First-principles data

| compound | space group | functional | onset of direct absorption at 1 per μm [eV] | calculated onset above band gap [eV] | onset of direct absorption at 10 per μm [eV] | direct absorption at 589 nm [per μm] | efficiency of an ideal solar cell 0.5 μm thick by direct absorption [%] |
|---|---|---|---|---|---|---|---|
| MnCo3Li3O8 | C2/m | r2SCAN+U shifted to the HSE06 gap | 3.29 | 0.20 | 3.63 | 0.00 | 2.5 |
| YSb5O12 | R-3m | r2SCAN shifted to the HSE06 gap | 4.93 | 0.26 | 4.93 | 0.00 | 0.0 |